| formula | symmetry | case | theory | remark | result |
|---|---|---|---|---|---|
| SiC | P63mc | interstitial O at the Si core of the basal 90° Shockley partial, 4H polytype, Burgers vector 1/3⟨1-100⟩, line along ⟨11-20⟩, glide plane (0001), core structure: glide set, with the double-period reconstruction, one defect per 12.3 Å of line | HSE06 on r²SCAN geometries | not checked against measurements | most stable charge state (at the core, Fermi level at mid-gap) 0.00 e; most stable charge state (in the bulk, Fermi level at mid-gap) 0.00 e; transition level above the bulk valence band (+2/0, at the core) 0.99 eV; transition level above the bulk valence band (0/-2, in the bulk) 2.50 eV |
| N at an O vacancy near the interface of amorphous Al2O3 with ZnO(11-20) | - | 0.5 Å into the amorphous Al2O3 from interface 1 | DFT-HSE06 | one site in one model; a lower structure may be missing; includes a wider rearrangement of the stack; not checked against measurements | binding energy (positive if bound) relative to a free N atom (charge +2 before and after) 1.56 eV; binding energy (positive if bound) relative to a free N atom (Fermi level at mid-gap of ZnO) 1.93 eV |
| reactant complex of the gas-phase ligand exchange PtH(CH3)(cod) + BH3 → PtH2(cod) + BH2CH3 | - | singlet; cod: 1,5-cyclooctadiene | ωB97X-D3(BJ) | - | B-C distance (bond that the reaction forms) 3.04 Å; B-C Mayer bond order (bond that the reaction forms) 0.00 |
| a free-standing (210) film of 12 cation layers cut from antipolar orthorhombic (Pbca) ZrO2 | - | indexed on a 10.1 × 5.3 × 5.1 Å cell, bare | r²SCAN+rVV10 | not checked against measurements | mean bond length of O bound to 2 cations (at the surface) 2.00 Å; mean Bader charge of O bound to 2 cations (at the surface) -1.25 e; mean bond length of O bound to 3 cations (at the surface) 2.12 Å; mean Bader charge of O bound to 3 cations (at the surface) -1.32 e |
| Si | - | In(Si)-S(Si) pair, charge 0, spin 1/2, about C3v symmetry, nucleus: Si with 4 Si at 2.35 to 2.37 Å, 3.76 Å from the atom with the most spin, mean of 6 alike | DFT-HSE06 | probably depends on the cell's size | net spin on the atom (in its Voronoi cell) 0.015 electrons; net s spin on the atom (in its PAW sphere) 0.002 electrons; net p spin on the atom (in its PAW sphere) 0.002 electrons; net d spin on the atom (in its PAW sphere) 0.001 electrons |
| clean (010) surface of β-Ga2O3 | - | surface O atom (bonded to 2 Ga, and to Mo of the adsorbate; 0.2 Å below the adsorbate-free surface's top heavy atom) beside reacted MoF6 (split into F4Mo (on Ga and O) and 2 × F (on Ga)), coverage 0.73 per nm² | r²SCAN ΔSCF on r²SCAN+rVV10 geometries | its lab check passed, but had no case like this; the surface is metastable, as it has a lower form; other products may be lower | initial-state part of the O 1s shift (relative to the substrate's own line) 1.81 eV |
| gaseous SiH2(OiPr) | - | name: dihydrido(isopropoxo)silicon | G0W0@ωB97X-D3(BJ)//ωB97X-D3(BJ) | not checked against measurements | binding energy of occupied level 13 (counted from the highest, with levels of like energy grouped) 15.7 eV; binding energy of occupied level 14 (counted from the highest, with levels of like energy grouped) 15.9 eV; binding energy of occupied level 15 (counted from the highest, with levels of like energy grouped) 16.0 eV; binding energy of occupied level 16 (counted from the highest, with levels of like energy grouped) 18.1 eV; binding energy of occupied level 17 (counted from the highest, with levels of like energy grouped) 19.9 eV; binding energy of occupied level 18 (counted from the highest, with levels of like energy grouped) 19.9 eV |
| V_O complex with 2 N replacing 2 neighboring O, near the a-SiO2/a-InGaZnO4 interface | - | 2.2 Å into the amorphous InGaZnO4 from interface 1 | DFT-HSE06 | one site in one model; shallow levels aren't counted | stable charge with the Fermi level at the VBM of amorphous InGaZnO4 2 e; stable charge with the Fermi level at the CBM of amorphous InGaZnO4 0.00 e |
| InMe3 adsorbed on bare amorphous Al2O3 | - | coverage 0.90 per nm², intact | r²SCAN+rVV10 | partly dissociated, with a bond stretched by over 18%; one small patch, and a learned potential made the glass; at best metastable, as a reacted form is lower in r2SCAN+rVV10 | net Bader charge on the adsorbate -0.03 e; vacuum level shift on adsorption -0.68 eV |
| CuCl(110) slab | - | ligand transfer Cl* + HBr → Br* + HCl, which hands Br to a top Cu atom (originally bonded to 3 Cl), 1.60 nm² cell | ωB97M-V//r²SCAN+rVV10 | not checked against measurements; the whole slab distorted, so it may not be the real surface | adsorption energy before reaction (negative if bound) -0.29 eV; reaction energy (from the separated reactants to the separated products) -0.27 eV; reaction energy (from the separated reactants to the adsorbed products, before desorption) -0.56 eV; desorption energy of the gaseous product 0.28 eV |
| α-SnO | P4/nmm | F on O's site next to a vacancy of Sn, charge -1, atom: Sn with 3 O at 2.09 to 2.26 Å and 1 F at 2.34 Å, 2.3 Å from the defect | PBEsol ΔSCF on r²SCAN geometries | such values missed their lab check, which had only other elements | core-level Sn 3d binding-energy shift (relative to the perfect crystal) -0.15 eV |
| AlN2Ti | I41/amd | C(i) defect, another low site, C takes a site of N and pushes that atom out, C next to 3 Al and 3 Ti, host N displaced off the lattice sites, 0.04 Å from the nearest ideal N site | DFT-r2SCAN | rough, from a coarse k-mesh | relaxation volume 11.8 Å³ |
| amorphous In-Ga oxide (In:Ga = 1:2) | - | In atom (with a share of the trapped electrons; neighbours O at 2.13, 2.24, 2.27 and 2.44 Å; nearest metal In at 2.94 Å; 1.9 Å from the defect) at an O vacancy holding one H (charge -1; as H on metal; the missing O was bonded to 2 In and 1 Ga; nearest metals In at 1.9 Å, In at 1.9 Å, Ga at 1.9 Å, In at 3.3 Å and Ga at 3.5 Å) | r²SCAN ΔSCF | not checked against measurements; a learned potential made the glass; metals trap two of the electrons, and in HSE06 such forms are almost never as stable as charge +1; without the cell's charged background, about 0.2 eV higher per unit of positive charge | core-level In 3d binding-energy shift (relative to its element's mean in the defect-free film) -0.41 eV |
| HfO2/SiO2 on Si0.75Ge0.25(001) strained to Si | - | Si atom (bonded to 1 H at 1.50 Å, 2 Si at 2.34 to 2.35 Å and 1 Ge at 2.40 Å; bonded to the added H; 1.5 Å into the Si0.75Ge0.25 from the Si0.75Ge0.25/SiO2 interface at the channel's upper face) at a Si vacancy with added 3 H (charge -1; 3.2 Å into the Si0.75Ge0.25 from the Si0.75Ge0.25/SiO2 interface at the channel's upper face) in a stack | DFT-HSE06 | one small model of the interface; the alloy is an ordered stand-in | intrinsic-atomic-orbital (IAO) charge of Si (ground state) -0.08 e |
| non-crystalline In-Ga oxide of metal composition In:Ga = 2:1 | - | O atom (bonded to 4 In; 3.12 Å from the defect) at interstitial H (charge +1; as a hydroxyl; nearest metals In at 2.6 Å, In at 2.6 Å, In at 2.8 Å, Ga at 2.8 Å and Ga at 3.0 Å) | DFT-r2SCAN | not checked against measurements; a learned potential made the glass; without the cell's charged background, about 0.2 eV higher per unit of positive charge; with the core hole its sign may differ | initial-state O 1s binding-energy shift (relative to its element's mean in the defect-free film) 0.34 eV; initial-state O 1s binding-energy shift (relative to the same atom without the defect) 0.45 eV |
| reaction of HF with Zr(OH)3–OZr(OH)3 (model compound for ZrO2) that cleaves the Zr–O linkage in aqueous solution | - | no further explicit waters, etchant at 1 mol/L, a path on which the metal first binds the new group | ωB97M-V/C-PCM//B3LYP-D4 | this method missed its lab check; includes the metal's uptake of water; the metal may hold too few waters; forms with a further bridge, which can be much lower, were left out | Gibbs energy of the product complex relative to the separated reactants (25 °C) -5.6 kJ/mol |